{"formula": "La3Ir4", "sg": "R-3", "xc": "r²SCAN", "E_form [eV atom⁻¹]": -0.55}
{"formula": "PbTiI6", "sg": "No. 2", "xc": "r²SCAN+rVV10", "density [g cm⁻³]": 5.61, "energy relative to competing phases [meV atom⁻¹]": 17, "crystal binding energy relative to isolated atoms [eV atom⁻¹]": 2.88}